Computed values

Formula; System; Method; Remark; Result
substrate-free ZrO₂ film 5 cation layers thick, cut parallel to the (-111) plane of the monoclinic P21/c crystal; with 1 × (O replaced by 2 F) on each face per 44 Å² cell; r²SCAN+rVV10; not checked against measurements; "cation layer 1–2 spacing (surface layer = 1, avg. of both sides) 3.143 Å; cation layer 2–3 spacing (surface layer = 1, avg. of both sides) 3.162 Å"
t-HfO₂ (112) slab in vacuum (P42/nmc, 8 cation layers); indexed on a 3.6 × 3.6 × 5.2 Å cell, in-plane lattice relaxed, with areas as cut, bare; r²SCAN+rVV10; "not checked against measurements; the film left that phase as it relaxed, and what it became depends on the search"; "cation layer 1–2 spacing (surface layer = 1, avg. of both sides) 1.600 Å; cation layer 2–3 spacing (surface layer = 1, avg. of both sides) 1.968 Å; cation layer 3–4 spacing (surface layer = 1, avg. of both sides) 1.977 Å; cation layer 4–5 spacing (surface layer = 1, avg. of both sides) 1.900 Å"
unsupported 4-cation-layer (100) slab cleaved from ferroelectric o-Hf₀.₅Zr₀.₅O₂ (Pca21); polar axis c, Hf and Zr in alternate planes, bare; r²SCAN+rVV10; "not checked against measurements; it may have no barrier to the lower form; only metastable"; "d_1,2 (cation layers numbered from the P+ surface) 2.660 Å; d_2,3 (cation layers numbered from the P+ surface) 2.671 Å; d_3,4 (cation layers numbered from the P+ surface) 2.676 Å"